Simulation summary

[r²SCAN] orthorhombic Ti2MoSi6 (C222): net moment = 0.00 μB per atom
[GGA-PBE] hexagonal ZrOs3B2 (P6/mmm): net moment = 0.00 μB per atom
[r2SCAN+U] Na3MnRhO3F2 (P3m1): net moment = 0.00 μB per atom
[r2SCAN+U] monoclinic Ba2NiIrO6 (C2/m): net moment = 0.00 μB per atom
[r²SCAN] CrWO3(OH)3 (R3): net moment = 0.00 μB per atom
[r²SCAN] trigonal NiGa3 (P-3m1): net moment = 0.00 μB per atom
[GGA-PBE] orthorhombic HfIr (Pnma): net moment = 0.00 μB per atom
[r2SCAN+rVV10] monoclinic NaAlS2 (C2/c): net moment = 0.00 μB per atom